[HSE06 on r²SCAN geometries] low-density amorphous structure of InGaZnO4 at 5.24 grams per cubic centimetre, O atom (neighbours Ga at 1.85 Å (which has 3 O), Ga at 1.91 Å (4 O), In at 2.40 Å (5 O); 2.74 Å from the defect) at an O vacancy holding one H (charge 0; as H on metal; the missing O was bonded to 2 Ga and 1 Zn; nearest metals Ga at 1.7 Å, Ga at 1.8 Å, Zn at 3.1 Å, Zn at 3.4 Å and In at 3.8 Å) (remark: not checked against measurements; a learned potential made the glass; this form is never the stable one in HSE06): isotropic ¹⁷O hyperfine coupling = -47.6 MHz, principal ¹⁷O hyperfine value (smallest in size) = -34.1 MHz, principal ¹⁷O hyperfine value (middle in size) = -34.4 MHz, principal ¹⁷O hyperfine value (largest in size) = -74.4 MHz
[r²SCAN+rVV10] Ca and Hf co-doped wurtzite GaN (4.17% and 4.17% of cation sites, respectively), zero stress, one Ga44Ca2Hf2N48 special quasirandom structure (SQS), single-domain (remark: this method missed its lab check): piezoelectric constant d33 = 4.1 pm/V, piezoelectric constant d31 = -1.9 pm/V, piezoelectric constant d15 = -3.6 pm/V, piezoelectric constant d33,f of a clamped film (along c) = 2.90 pm/V
[harmonic transition-state theory on r²SCAN+rVV10//rev-vdW-DF2] elementary step MoO2Cl2* + H* → MoO2Cl* + HCl* on hexagonal MoSi2(10-11) with Si termination (remark: the same calculation in rev-vdW-DF2 missed its lab check on barriers; the saddle is only one stage's, and another may be higher; DFT didn't follow the whole path): log10 of the forward rate constant in s⁻¹ (200 °C, per site at unit coverages) = -4.0, log10 of the forward rate constant in s⁻¹ (300 °C, per site at unit coverages) = -0.9, log10 of the forward rate constant in s⁻¹ (400 °C, per site at unit coverages) = 1.3, log10 of the backward rate constant in s⁻¹ (300 °C, per site at unit coverages) = 8.2
[transition-state theory on optB88-vdW//r²SCAN+rVV10] hydroxylated m-ZrO2(-111) with 4.5 bridging OH/nm², MoO2Cl2 adsorbed on a full inhibitor layer of (dimethylamino)trimethylsilane (bound by SiMe3(NMe2) + H* → SiC3H9* + C2H7N; 3.0 per nm²), surface cell area 1.33 nm², p = 10 Pa (remark: not checked against measurements; with estimated vibrations): log10 of the equilibrium fractional coverage by the intact molecule, ignoring reactions (400 °C) = -10.5
[PBE0-D3(BJ)] the gas-phase reaction Si(iBu)4 → SiH(iBu)3 + Me2C=CH2 (remark: not checked against measurements): reaction enthalpy at 298 K = 115.8 kJ/mol, reaction entropy at 298 K and 1 bar = 201 J/(mol K)
[HISS] O vacancy with added Cl near the amorphous HfO2/amorphous In2O3 interface, 1.0 Å into the a-HfO2 from interface 1 (remark: one site in one model; a lower structure may be missing; not checked against measurements): passivation reaction energy (negative if exothermic) exchanging atoms with Cl2 molecules (Fermi level at mid-gap of amorphous In2O3) = -1.03 eV, passivation reaction energy (negative if exothermic) from HCl, releasing 1/2 H2 (Fermi level at mid-gap of amorphous In2O3) = -0.01 eV
[r²SCAN+rVV10] GaCl3 on Si(100)-(2×1) with each dimer atom capped by a single Cl, adsorbed as the whole molecule, 0.85 per square nanometre: net Bader charge on the adsorbate = -0.03 e, vacuum level shift on adsorption = 0.45 eV
[RPBE on r²SCAN+rVV10 geometries] one Ga atom on free-standing monolayer GaSe with one Se vacancy in the upper face (remark: not checked against measurements; may not be converged; a trap on the path costs more to leave): barrier to pass through the sheet from where it lands (from above) = 2.24 eV, barrier to pass through the sheet from where it lands (from below) = 2.12 eV
[PBEsol ΔSCF on r²SCAN+rVV10 geometries] gaseous 1-dimethylamino-2-propanol (Hdmap), O atom (bonded to H and C), free molecule: core-level O 1s binding energy (from the vacuum level, calibrated to one measured line) = 537.89 eV, core-level O 1s binding-energy shift (relative to O bonded to 2 H in gaseous H2O) = -2.01 eV
[r²SCAN+rVV10] H-covered 4H-SiC(000-1) surface with steps one bilayer high, reaction AlCH3(g) + H* → AlH(CH3)* (insertion in a surface bond) at a surface Si atom at a step's edge, lateral cell area of 2.62 nm² (remark: not checked against measurements): activation barrier (from the adsorbed state) = 1.15 eV, transition-state energy (relative to the separated reactants) = 0.66 eV, reverse barrier = 1.95 eV
[PBEsol ΔSCF on r²SCAN geometries] wurtzite ZnO in P63mc, Al on Zn's site next to N on O's site, charge 0, atom: Al with 1 N at 1.81 Å and 3 O at 1.81 Å, part of the defect (remark: such values missed their lab check, which had only other elements): core-level Al 2p binding-energy shift (relative to Al on Zn's site at charge +1) = -1.06 eV
[r²SCAN+rVV10] tetragonal (P42/nmc) Hf0.5Zr0.5O2 with Ba on 3.12% of the cation sites and compensating vacancies on 1.56% of the O sites, clamped to the polar phase's (001) plane at 0% biaxial strain, in its own lowest orientation, one quasi-random Zr16Hf15BaO63 cell (remark: the tetragonal cell is distorted, and is tetragonal only on average): mean Born effective charge of Ba = 2.80 e, mean Born effective charge of Hf = 5.25 e, mean Born effective charge of Zr = 5.36 e, mean Born effective charge of O = -2.66 e